Q: What does r2SCAN+rVV10 give for a surface Hf atom (bonded to 4 O and 2 F, and to N of the adsorbate; 0.9 Å below the adsorbate-free surface's top heavy atom; one of 2 alike) beside intact adsorbed Hf(NMe2)4 on fluorinated (001)-oriented m-HfO<sub>2</sub> slab with 7.6 bridge-bonded F atoms per nm² (coverage 0.95 × 10¹⁴ cm⁻²) (remark: one of several forms of this termination; the surface is metastable, as it has a lower form)?
A: The shortest Hf-O bond distance is 1.94 angstrom, the max. Hf-O bond distance is 2.42 angstrom, the shortest Hf-F bond distance is 2.11 angstrom, the max. Hf-F bond distance is 2.15 angstrom and the Hf–N bond length to the adsorbate is 2.32 angstrom.